Simulation summary

Formula & System & Method & Remark & Transition-state Rh–O bond length for the bond being broken [Å] & Magnitude of the TS imaginary frequency with the slab atoms held fixed [cm⁻¹] & Q$_{ads}$^TS (Bader, net) [e] & ZPE correction to E$_{a}$,fwd [eV] \\
\hline
Rh(acac)3* → Rh(acac)2* + acac* on Si-precovered Rh(111) (10.2 Si/nm²) & 1.57 nm² cell, acac: acetylacetonate & rev-vdW-DF2 & the saddle is mainly another motion than the bond's breaking & 2.14 & 32 & -1.60 & -0.03 \\